First-principles data

Task: estimate the DFT (LDA) result for ZrTiCo2Si2 (Imma).
Answer: volume per atom 14 Å3/atom

Task: estimate the DFT-PBEsol result for In2Al2NAs3 (Cm) (remark: without LO-TO splitting).
Answer: maximum zone-center phonon frequency (no LO-TO splitting) 466 cm⁻¹

Q: What does DFT-r2SCAN give for Ba2CoGa (R3m) (uniaxially strained by +1% along [11-20])?
A: The volume per atom is 36 Å3/atom.

Q: What does DFT-PBEsol give for Zr3InB (Pm-3m)?
A: The bulk modulus B0 is 122 GPa.

Task: estimate the DFT-HSE06 result for Sc2CS (I-42d).
Answer: calculated bandgap 1.9 eV

Task: estimate the PET-MAD-S 1.6+D3(BJ) (machine-learned potential) result for Sr2SH2 (I4/mmm).
Answer: volume per atom 18 Å3/atom

Task: estimate the DFT-r2SCAN result for KRhSe2 (R3m).
Answer: cell length a 3.840 Å, cell parameter along the c axis 21.64 Å, density 5.407 g/cm3 and mean nearest-neighbour distance 2.706 Å

Task: estimate the DFT (LDA) result for Ba2ZnF6 (P-3m1) (remark: doubtful: it includes the strain energy of another functional's geometry).
Answer: formation energy -3.6 eV/atom

Q: What does HSE06+D3(BJ) give for SnPtS2Te2 (P2/m) (-3.6% strain along the [100] axis, no transverse cell relaxation)?
A: The calculated bandgap is 0.0 eV.

Q: What does DFT-PBEsol give for ZrWTiN2 (Cc)?
A: The density of states within about 0.2 eV of the Fermi energy is 0.315 states/eV per atom, the Voigt–Reuss–Hill shear modulus is 139.9 GPa, the E_Hill is 358.6 GPa, the Poisson's ratio (Voigt–Reuss–Hill average) is 0.282, the polycrystalline longitudinal elastic wave velocity vl is 6.864 km s⁻¹ and the S-wave velocity of the polycrystalline material is 3.784 km s⁻¹.

Q: What does MACE-MPA-0 (machine-learned potential) give for ZrIrCoAl (F-43m) ((001) plane strained biaxially by +1.2%) (remark: without LO-TO splitting)?
A: The maximum zone-center phonon frequency (no LO-TO splitting) is 292 cm⁻¹.

Task: estimate the optB88-vdW result for B4PAsSb2 (R3m) (remark: doubtful: it includes the strain energy of another functional's geometry).
Answer: formation energy 0.2 eV/atom